DFT results

We ran DFT-r2SCAN on Sc2NiZn (space group P4/mmm) (remark: metallic, and in good metals electrons carry most of the heat) and found that its B/G ratio is 2.01, its P-wave velocity VP is 5.54 km s⁻¹, its transverse acoustic velocity is 3.03 km s⁻¹, its mean sound speed is 3.38 km s⁻¹, its Debye characteristic temperature is 392 K and its glass limit of κ_lat is 0.98 W m⁻¹ K⁻¹.